| Formula | Symmetry | observed | Functional | Result |
|---|---|---|---|---|
| Ba3CuRu2O9 | P21/m | - | r²SCAN | magnetic transition temperature (MFA) 277 K; Curie-Weiss temperature θ_CW -203 K |
| Ti2NbSn | Ama2 | - | r²SCAN | magnetic transition temperature (MFA) 255 K; Curie-Weiss temperature θ_CW 254 K |
| RbBiMnTe3 | P21/m | - | r²SCAN | magnetic transition temperature (MFA) 452 K; bandwidth of spin-wave excitations 35 meV; largest spin-wave velocity 8.3 km s⁻¹; minimum spin-wave velocity 1.5 km s⁻¹ |
| WO2 | P42/mnm | - | r²SCAN | magnetic transition temperature (MFA) 528 K; Curie-Weiss temperature θ_CW 525 K |
| EuB4O7 | Pmn21 | - | r²SCAN+U | magnetic transition temperature (MFA) 1.1 K; Curie-Weiss temperature θ_CW 1.1 K; bandwidth of spin-wave excitations 0.15 meV; magnon stiffness 0.37 meV Å² |
| Y4ScMg | P4/mmm | - | r²SCAN | magnetic transition temperature (MFA) 586 K; Curie-Weiss temperature θ_CW 99 K |
| Rb4Cu3Br10 | I4/mmm | - | r²SCAN | magnetic transition temperature (MFA) 34 K; Curie-Weiss temperature θ_CW 34 K |
| MnGa2O4 | C2/m | MnGa2O4 (spinel, Fd-3m): Curie-Weiss temperature = -128 K (by extrapolation, magnetic susceptibility) | r²SCAN | magnetic transition temperature (MFA) 149 K; Curie-Weiss temperature θ_CW -192 K; bandwidth of spin-wave excitations 16 meV; largest spin-wave velocity 7.6 km s⁻¹ |
| SrCoO2Br | Cmcm | - | r²SCAN | magnetic transition temperature (MFA) 239 K; Curie-Weiss temperature θ_CW -237 K; bandwidth of spin-wave excitations 65 meV; largest spin-wave velocity 27 km s⁻¹ |
| V6FeCo | P4/mmm | - | r²SCAN | magnetic transition temperature (MFA) 707 K |
| K2HgMnCl6 | P-1 | - | r²SCAN+U+rVV10 | magnetic transition temperature (MFA) 34 K; bandwidth of spin-wave excitations 6.1 meV; largest spin-wave velocity 4.6 km s⁻¹ |
| ScTi2Al | Cmcm | - | r²SCAN | magnetic transition temperature (MFA) 469 K |
| MgMnO2 | Fd-3m | - | r²SCAN | magnetic transition temperature (MFA) 102 K; Curie-Weiss temperature θ_CW -300 K; bandwidth of spin-wave excitations 22 meV; largest spin-wave velocity 4.1 km s⁻¹; minimum spin-wave velocity 2.9 km s⁻¹ |
| MgFe2O4 | C2/m | - | r²SCAN | magnetic transition temperature (MFA) 263 K; Curie-Weiss temperature θ_CW -335 K |
| LiNi3Cl8 | C2/m | - | r²SCAN | magnetic transition temperature (MFA) 93 K; Curie-Weiss temperature θ_CW 70 K |
| Fr2K(CO3)2 | C2/m | - | r²SCAN | magnetic transition temperature (MFA) 135 K; Curie-Weiss temperature θ_CW 135 K; bandwidth of spin-wave excitations 624 meV; magnon stiffness 83 meV Å²; micromagnetic exchange stiffness 0.16 pJ/m |
| InTi2F8 | Immm | - | r²SCAN | magnetic transition temperature (MFA) 172 K |
| CaMn2Ga9 | P6/mmm | - | r²SCAN | magnetic transition temperature (MFA) 607 K; Curie-Weiss temperature θ_CW -202 K; bandwidth of spin-wave excitations 331 meV; largest spin-wave velocity 88 km s⁻¹ |
| NbCrSi | P-62m | - | r²SCAN | magnetic transition temperature (MFA) 664 K; Curie-Weiss temperature θ_CW 664 K; bandwidth of spin-wave excitations 329 meV |
| FeTaO4 | Cmm2 | FeTaO4 (P42/mnm): Curie-Weiss temperature = -456 K | r²SCAN | magnetic transition temperature (MFA) 460 K; Curie-Weiss temperature θ_CW -407 K |
| AgNi2TeO6 | P1 | - | r²SCAN | magnetic transition temperature (MFA) 145 K; Curie-Weiss temperature θ_CW -158 K |
| Ni2PaRuO8 | Cmmm | - | r²SCAN | magnetic transition temperature (MFA) 260 K |
| CaEuPBr | R3m | - | r²SCAN+U | magnetic transition temperature (MFA) 11 K; Curie-Weiss temperature θ_CW 11 K; bandwidth of spin-wave excitations 1.2 meV |
| Sc5Ti5Sn6 | Amm2 | - | r²SCAN | magnetic transition temperature (MFA) 277 K; Curie-Weiss temperature θ_CW 271 K |
| EuRh2As2 | I4/mmm | - | r²SCAN+U | magnetic transition temperature (MFA) 120 K; Curie-Weiss temperature θ_CW 27 K; bandwidth of spin-wave excitations 10 meV; largest spin-wave velocity 3.3 km s⁻¹ |
| MnGeOTe | P21/m | - | r²SCAN | magnetic transition temperature (MFA) 383 K; Curie-Weiss temperature θ_CW -539 K |
| La3BeTiS7 | P63 | - | r²SCAN | magnetic transition temperature (MFA) 289 K; bandwidth of spin-wave excitations 395 meV; largest spin-wave velocity 160 km s⁻¹ |
| MgV2O4 | Cm | MgV2O4 (spinel, Fd-3m): Curie-Weiss temperature = -750 K (approximate value) | r²SCAN | magnetic transition temperature (MFA) 297 K; Curie-Weiss temperature θ_CW -67 K; bandwidth of spin-wave excitations 97 meV; largest spin-wave velocity 6.3 km s⁻¹; minimum spin-wave velocity 0.79 km s⁻¹ |
| BaMnO2Br | Cmcm | - | r²SCAN | magnetic transition temperature (MFA) 213 K; Curie-Weiss temperature θ_CW -227 K |
| Zr6FeSi2 | P-62m | - | r²SCAN | magnetic transition temperature (MFA) 280 K; Curie-Weiss temperature θ_CW 280 K |
| Sc5Ga2 | Ibam | - | r²SCAN | magnetic transition temperature (MFA) 234 K; Curie-Weiss temperature θ_CW 227 K |